Computed values

1. 4H-SiC, pair made of substitutional chlorine on the carbon site and substitutional vanadium on the silicon site, 4H polytype, charge 0, spin 1, on the quasi-cubic site of C and the quasi-cubic site of Si, about Cs symmetry, nucleus: V with 4 C at 1.98 to 2.46 Å and 1 Cl at 2.35 Å, part of the defect and with the most spin: HSE06 (remark: transition-metal guests' couplings missed their lab check; the orbital term is left out, and may be large) A<sub>iso</sub>(⁵¹V) -104 MHz, A<sub>dip</sub>(⁵¹V) (A<sub>∥</sub> = A<sub>iso</sub> + 2A_dip) 41.9 MHz